AlInP$_{2}$ (100) (P-4m2) [zincblende (110)] covered by InF$_{3}$ (01-12) (R-3c) by r2SCAN+rVV10 => ideal work of separation (W$_{sep}$) 1.41 J/m^2, shortest nearest-neighbour distance across the interface 1.74 angstrom, interface dipole Δ -0.129 eV